Simulation summary

reaction chd* → cyclo[CH2CHCHCHCHCH]* + H* on Ir(111) precovered with 1.9 (MeCp) per nm², 1.61 nm² cell, chd: 1,3-cyclohexadiene; harmonic transition-state theory on r2SCAN+rVV10//rev-vdW-DF2 (remark: the same calculation in rev-vdW-DF2 missed its lab check on clean surfaces' barriers; any barrier to entering the layer is left out; may be too fast, as any rise to the separated fragments isn't counted); log10(reaction probability per collision from the gas) at 300 °C, site blocking by the layer ignored 0.0